With r2SCAN, we obtain for Ag substituting for Ru in RuB [P-6m2] (1 in 18) (remark: doubtful) a substitution energy of 3.75 eV. With r2SCAN+D3(BJ), we obtain for Bi substituting for Se (site 3 of 7) in Ta2W2SSe7 [P3m1] (1 in 21) a substitution energy of 2.57 eV. Calculations on Si substituting for Bi in Bi4Ge3O12 [I-43d] (1 in 8) with r2SCAN+D3(BJ)-ATM yield a substitution energy of -0.68 eV. With rev-vdW-DF2, we obtain for Ra<sub>K</sub> in orthorhombic K<sub>2</sub>Te<sub>3</sub> [#62] (1 in 16) (remark: doubtful: it includes the strain energy of another functional's geometry) a substitution energy of -1.16 eV. With MACE-MPA-0 (machine-learned potential), we obtain for Nb<sub>Sc</sub> in C15 ScNi<sub>2</sub> (1 in 8) a substitution energy of 1.11 eV. Calculations on Ru<sub>Rh</sub> in orthorhombic CrIr<sub>2</sub>Rh [#40] (1 in 8) with PBEsol yield a substitution energy of -0.04 eV. With BEEF-vdW, we obtain for Te<sub>P</sub> (next to 1 Si) in triclinic ZrSiP<sub>2</sub> [#1] (1 in 14) (remark: doubtful: it includes the strain energy of another functional's geometry) a substitution energy of 1.78 eV. With r2SCAN, we obtain for Li substituting for Pd in FeCoPd2P2 [P-4m2] (1 in 8) a substitution energy of -0.52 eV. With HSE06, we obtain for Sc<sub>Cu</sub> in stannite-type Cu<sub>2</sub>ZnSnSe<sub>4</sub> (1 in 10) a substitution energy of -1.04 eV. Calculations on Au<sub>Hg</sub> in metacinnabar (HgS) (1 in 27) with MS-PBEl (remark: doubtful: it includes the strain energy of another functional's geometry) yield a substitution energy of 1.26 eV. With r2SCAN+rVV10, we obtain for Cd<sub>Bi</sub> (site 1 of 2) in rhombohedral CaBi<sub>2</sub>RuO<sub>6</sub> [#146] (1 in 6) (remark: doubtful: it includes the strain energy of another functional's geometry) a substitution energy of -0.57 eV. With r2SCAN, we obtain for Au<sub>Ag</sub> in cubic Nb<sub>6</sub>PtAg [#200] (1 in 4) a substitution energy of -1.24 eV. With r2SCAN+SOC, we obtain for Hf<sub>Mo</sub> (next to 4 Mo and 12 Ru) in rhombohedral Ti<sub>3</sub>Mo<sub>3</sub>Ru<sub>7</sub> [#160] (1 in 12) a substitution energy of -2.15 eV. With LDA, we obtain for C substituting for Se in rock-salt ScSe [Fm-3m] (1 in 16) (remark: doubtful: it includes the strain energy of another functional's geometry) a substitution energy of 1.55 eV. Calculations on Pt<sub>Pd</sub> (next to 2 Bi, 2 Mn and 8 Pd) in tetragonal MnPd<sub>6</sub>Bi [#123] (1 in 24) with r2SCAN yield a substitution energy of 0.01 eV. Calculations on Pb<sub>Mo</sub> in β-MoGe<sub>2</sub> [#139] (1 in 9) with SevenNet-0 (machine-learned potential) yield a substitution energy of 2.93 eV.